Calculated properties

Compound & Space group & Functional & Computed electronic band gap [eV] \\
\hline
As$_2$Ir$_4$Si$_3$Te$_3$ & C2 & DD-r²SCANH with spin-orbit coupling & 1.09 \\
Cd$_{15}$Ge$_8$P$_{32}$PbSi$_8$ & P1 & r²SCANh & 1.07 \\
NiHfO4 & P2/c & HSE06 & 1.48 \\
Al$_3$BO$_6$ & Pnma & HSE06 & 7.59 \\